DFT results

When Co(iPr-amd)2 adsorbed on Co/Si-terminated CoSi(100) (iPr-amd: N,N'-diisopropylacetamidinate) is calculated with RPBE//rev-vdW-DF2 (remark: the same calculation in rev-vdW-DF2 missed its lab check; close to its periodic image, so may depend on the cell's size; may be bound too weakly, as this method favours another spin), the adsorption energy E_ads (negative = bound) is -0.25 eV and the formation energy taking Co(s), CH₄(g), NH₃(g) and H₂(g) as the reference states is 18.19 eV.

When an O vacancy in amorphous In-Ga-Zn oxide (In:Ga:Zn = 1:1:2) (162-atom sample no. 7, Fermi level at the conduction band minimum, against ½O2) is calculated with HSE06 hybrid DFT (remark: a learned potential made the glass; not checked against measurements), the formation energy of the energetically most favourable site, charge +2 is 2.42 eV and the formation energy of the energetically most favourable site, charge 0 is 2.62 eV.

When single Al atom on S-deficient freestanding monolayer 1T-PtS₂, one S atom removed from the top surface is calculated with HSE06+rVV10 on r2SCAN+rVV10 geometries (remark: the same calculation in r2SCAN+rVV10 missed its lab check; a lower state that displaces an atom of the sheet isn't counted), the E_b at the lowest-energy site, relative to the free atom (positive = bound) is 4.30 eV and the most favorable site energy, adatom on the perfect sheet as reference is -2.63 eV.

We ran DD-r2SCAN on Rh incorporated on the In sublattice in bixbyite In₂O₃ (Ia3̄) (lowest-energy configuration for each charge state) (remark: not checked against measurements) and found that its P_min (q = 0), lowest principal value of the elastic dipole tensor P_ij (P > 0 for expansion) is -7.7 eV, its second-largest principal component of the elastic dipole tensor for charge state 0 (positive if the defect expands the lattice) is -7.1 eV and its largest principal value of the elastic dipole tensor in charge state 0 (positive for lattice expansion) is -7.1 eV.

We ran CCSD(T)//ωB97X-D3(BJ) on the gas-phase ion-pair formation e⁻ + SnMe(OH) → SnMe⁺ + OH⁻ + e⁻ (remark: not checked against measurements) and found that its thermodynamic energy threshold E_thr at 0 K is 8.97 eV.

When a free pair of neutral magnesium and manganese atoms (lowest electronic state found, relative to the separated-atom limit) is calculated with scalar-relativistic CCSD(T) (remark: not checked against measurements; less sure, as one determinant describes the pair poorly), the pair potential V(r) at r = 1.8 Å is 4.832 eV, the pair potential V(r) at r = 2 Å is 3.091 eV, the pair potential V(r) at r = 2.2 Å is 1.940 eV and the pair potential V(r) at r = 2.4 Å is 1.077 eV.

We ran harmonic transition-state theory on optB88-vdW//rev-vdW-DF2 on the reaction Ru(MeCp)* → Ru(cyclo[C(CH2)CHCHCHCH])* + H* on Ru(0001) (remark: the same calculation in rev-vdW-DF2 missed its lab check on barriers) and found that its lg(k_fwd/s⁻¹) at 200 °C is 4.4, its lg(k_fwd/s⁻¹) at 300 °C is 5.8, its lg(k_fwd/s⁻¹) at 400 °C is 6.7 and its base-10 logarithm of the per-site reverse rate constant in s⁻¹ at 300 °C and unit coverages is 6.9.

When the Co(CO)(NO)* fragmentation step giving Co(CO)* + NO* on an Co(0001) slab is calculated with RPBE//rev-vdW-DF2 (remark: a ligand is bound by another atom than usual), the barrier height from the adsorbed reactant to the transition state is 0.21 eV.

When Hf(NO3)4 adsorbed on Si(100)-(2×1) with H-Si-Si-H surface dimers (one H per dimer atom) (1.18 nm² supercell) is calculated with optB88-vdW//r2SCAN+rVV10 (remark: not checked against measurements; a lower, reacted state exists), the E_ads of the molecule (negative = bound) is -0.74 eV.

When CHCCH adsorbed on Cu(111) is calculated with rev-vdW-DF2, the net adsorbate charge (Bader partitioning of the electron density) is -0.69 e, the work function change upon adsorption at one adsorbate per 0.9 nm² is -0.34 eV and the highest unscaled harmonic adsorbate frequency ω_max is 3044 cm⁻¹.

When gas-phase negative ion formation via e⁻ + RuOI → RuO⁻ + I is calculated with r2SCAN-D4//ωB97X-D3(BJ) (remark: not checked against measurements; a ground state's spin is unsure), the thermodynamic energy threshold E_thr at 0 K is 1.36 eV.

We ran transition-state theory on ωB97M-V//r2SCAN+rVV10 on the etch step *AsH + HF(g) → F (on 1 Ga) + *AsH-H (HF splitting its H-F bond) on GaAs(110), with one OH on each top Ga and one H on each top As (1.35 nm² surface cell) (remark: not checked against measurements; a higher saddle may lie on the way; the surface is metastable, as it has a lower form) and found that its log10 r (r in s⁻¹ per free site) from the gas phase at 1 Torr, 250 °C is -6.6, its log10 r (r in s⁻¹ per free site) from the gas phase at 1 Torr, 600 °C is -3.1, its common logarithm of the elementary-step rate constant in s⁻¹ at 25 °C, referenced to the adsorbed state is -15.8, its common logarithm of the elementary-step rate constant in s⁻¹ at 250 °C, referenced to the adsorbed state is -3.8 and its common logarithm of the elementary-step rate constant in s⁻¹ at 600 °C, referenced to the adsorbed state is 2.6.

We ran HSE06 hybrid DFT on a pair made of Si incorporated on the In sublattice and a vacant In site in InP (in the energetically most favorable arrangement on its migration route) (remark: the same calculation in r2SCAN missed its lab check) and found that its ΔV_rel (q = -2, E_F = E_V) is -36.6 Å^3 and its V_rel (q = -2, E_F = CBM) is -65.0 Å^3.

When adsorbed layer of Cl atoms on Al/Sc-terminated Al₃Sc(111) (surface cell area 1.16 nm²) is calculated with rev-vdW-DF2, the work function of the adsorbate-covered surface at 6.9 per nm² is 4.94 eV, the q_Bader per adsorbate (average, 6.9 nm⁻²) is -0.80 e, the work function of the adsorbate-covered surface at 8.6 per nm² is 5.18 eV, the q_Bader per adsorbate (average, 8.6 nm⁻²) is -0.77 e, the work function of the adsorbate-covered surface at 10.3 per nm² is 5.23 eV and the q_Bader per adsorbate (average, 10.3 nm⁻²) is -0.77 e.

We ran RPBE//rev-vdW-DF2 on Cu(hfac)(vtms) adsorbed on Al-terminated θ-CuAl2(001) (hfac: hexafluoroacetylacetonate, vtms: vinyltrimethylsilane, SiC5H12) (remark: the same calculation in rev-vdW-DF2 missed its lab check) and found that its adsorption energy E_ads (negative = bound) is -1.24 eV and its formation energy (against Cu(s), CH4(g), SiH4(g), H2O(g), HF(g) and H2(g)) is 13.89 eV.

When As substituting for Si at the (211) twin boundary in C11b MoSi2 (substituting on the most compressed Si site, one solute atom per 0.85 nm²) is calculated with r2SCAN meta-GGA (remark: not checked against measurements), the segregation energy relative to a substitutional site in bulk MoSi₂ (negative = favorable segregation) is 0.10 eV.

We ran LAK ΔSCF on r2SCAN geometries on an O atom (neighbours Zn at 1.93 Å (which has 4 O), Zn at 2.09 Å (4 O), In at 2.18 Å (4 O), In at 2.23 Å (6 O); 3.15 Å from the defect) at an O vacancy (charge 0; the missing O was bonded to 2 In and 1 Ga; nearest metals In at 1.7 Å, In at 1.8 Å, Ga at 2.4 Å, Ga at 3.5 Å and In at 3.7 Å) in InGaZnO₄ quenched into the amorphous state at 270 K ps⁻¹ (remark: not checked against measurements; a learned potential made the glass; includes a lasting rearrangement of the glass) and found that its O 1s core-level binding energy shift relative to the O average in the defect-free film is -0.19 eV.

We ran r2SCAN+rVV10 on tetragonal (P42/nmc) HfO2 (clamped to the polar phase's (111) plane at 0% biaxial strain, in its own lowest orientation) (remark: not checked against measurements) and found that its smallest of the three pseudocubic lattice parameters is 5.043 Å, its length of the middle pseudocubic axis is 5.045 Å and its longest pseudocubic lattice parameter is 5.184 Å.

We ran r2SCAN-D4//ωB97X-D3(BJ) on the electron-attachment-induced cleavage of vapor-phase WF₄Cl₂ into neutral WF₄Cl and the atomic chlorine anion (remark: not checked against measurements) and found that its thermodynamic energy threshold E_thr at 0 K is -0.24 eV.

We ran HSE06+D3(BJ)//r2SCAN+rVV10 on a 4-atom Cu cluster on α-cristobalite SiO2(101) with 4.9 F per nm² (unreacted with the surface) (remark: the same calculation in r2SCAN+rVV10 missed its lab check) and found that its energy of the heaped or upright form less the flat-lying form is -0.06 eV.

When the elementary step MoO(OH)I₂* + H* → MoOI₂* + H₂O* on Mo(111) is calculated with r2SCAN+rVV10//rev-vdW-DF2 (remark: the same calculation in rev-vdW-DF2 missed its lab check; the barrier may be far too high, as the path may not begin at the reactant's lowest pose; probably too high; only an estimate, as no saddle converged), the activation barrier with respect to the separately adsorbed reactants is 2.67 eV.

We ran transition-state theory on rev-vdW-DF2//r2SCAN+rVV10 on pyridine adsorbed on a-Si₃N₄ with 4.3 NH₂/nm² and 4.3 NH/nm² (1.16 nm² supercell) (remark: not checked against measurements; one patch of a glass that a learned potential made; the slab has a lower form) and found that its Arrhenius E_des for intact molecular desorption at 250 °C is 0.51 eV, its log10 of the molecular desorption rate constant in s⁻¹ at 150 °C is 10.9, its log10 of the molecular desorption rate constant in s⁻¹ at 250 °C is 12.1 and its log10 of the molecular desorption rate constant in s⁻¹ at 350 °C is 12.9.

We ran optB88-vdW//rev-vdW-DF2 on the reaction Ti(CH3CH(CH3)O)4(g) + 2 SiCl4(g) + 2 H2(g) → TiSi2(s) + 4 CH3C(CH3)O(g) + 8 HCl(g) (remark: this method missed its lab check, putting depositions too far uphill) and found that its ΔE_elec of reaction is 12.27 eV, its free energy change of the reaction at 200 °C, 1 bar of each gas is 6.23 eV, its free energy change of the reaction at 300 °C, 1 bar of each gas is 5.12 eV and its free energy change of the reaction at 400 °C, 1 bar of each gas is 4.01 eV.

When Cl_S + V_S (same atomic plane) in a free-standing 2H-MoS₂ ML is calculated with rev-vdW-DF2 (remark: not checked against measurements), the E_form (neutral) relative to the isolated Cl₂ molecule and α-S is 3.45 eV.

We ran HSE06 on r2SCAN+rVV10 geometries on tetragonal (P42/nmc) Hf₀.₅Zr₀.₅O₂ doped with 6.25 at.% Si (cation basis) (polar-phase (001) in-plane lattice, ε_∥ = +1%, this phase in its lowest-energy epitaxial orientation, single quasirandom Hf₁₅Zr₁₅Si₂O₆₄ supercell) (remark: the same calculation in r2SCAN+rVV10 missed its lab check; the tetragonal cell is distorted, and is tetragonal only on average) and found that its energy relative to the monoclinic film is 37.2 meV per formula unit.

We ran ωB97X-D3(BJ) on the reactant complex of the gas-phase reaction Hf(CH3)2Cp2 + SiF(OH)(OSiH3)2 → Hf(OSiF(OSiH3)2)(CH3)2Cp + CpH (singlet; second reactant: a molecular model of a silanol beside a fluoride; surface modeled: silica) and found that its d(H–C) for the bond formed by the reaction is 2.98 Å and its Mayer bond order of the H–C bond formed in the reaction is 0.00.

We ran r2SCAN+rVV10 on wurtzite ZnO alloyed with Na and Al at 4.17% and 4.17% of the cation sites, respectively (fully relaxed, single Zn₄₄Na₂Al₂O₄₈ SQS, single domain) and found that its clamped-ion e33 is -0.63 C m⁻², its internal-strain part of the piezoelectric stress constant e33 is 1.93 C m⁻² and its clamped-ion elastic modulus C33 is 308 GPa.

We ran r2SCAN meta-GGA on O_i in a-In-Ga-Zn-O (In:Ga:Zn = 2:1:2) (charge -1, with O bonded to Ga at 1.95 Å, In at 2.12 Å, In at 2.32 Å, In at 2.36 Å) (remark: a learned potential made the glass) and found that its Bader effective charge of that O is -1.28 e.

We ran r2SCAN with semicore states on a Zn atom (bonded to 4 O at 1.91 to 2.09 Å) in amorphous In-Ga-Zn-O (In:Ga:Zn = 3:1:2) (sample 7, generated by quenching, no defect introduced) (remark: such values missed their lab check; a learned potential made the glass; the sign means little, as η is near 1) and found that its nuclear quadrupole coupling constant C_Q of ⁶⁷Zn is 23.4 MHz.

When Si–Si bond scission by OH⁻ in water for the silicon model cluster Si(SiH₃)₃–SiH₃ (direct mechanism with no adduct intermediate, 3 additional explicit waters, etchant concentration 1 mol/L) is calculated with ωB97M-V/C-PCM//B3LYP-D4 (remark: this method missed its lab check), the largest free energy barrier at 25 °C measured from the reactants or any preceding minimum is 64.6 kJ/mol and the base-10 logarithm of the per-bond Eyring rate in s⁻¹ at 25 °C and an etchant concentration of 1 mol L⁻¹ is 1.5.

We ran CCSD(T)//ωB97X-D3(BJ) on the gas-phase dissociative ionization e⁻ + SO(OH) → SO + OH⁺ + 2 e⁻ (remark: not checked against measurements) and found that its thermodynamic energy threshold E_thr at 0 K is 15.76 eV.

When Se substituting for Hf in free-standing monolayer 1T-HfSe₂ is calculated with r2SCAN+rVV10 (remark: the carrier is lower when delocalised; one charge is never the lowest in HSE06 (negative U); such values missed their lab check), the (-1/0) thermodynamic transition level above the valence band edge is 1.30 eV, the (-1/0) thermodynamic transition level below the conduction band edge is -0.35 eV, the Fermi-level position of the 0/-1 charge-state transition, with the vacuum level as zero is -4.60 eV, the (-2/-1) thermodynamic transition level above the valence band edge is 1.12 eV, the (-2/-1) thermodynamic transition level below the conduction band edge is -0.17 eV and the Fermi-level position of the -1/-2 charge-state transition, with the vacuum level as zero is -4.78 eV.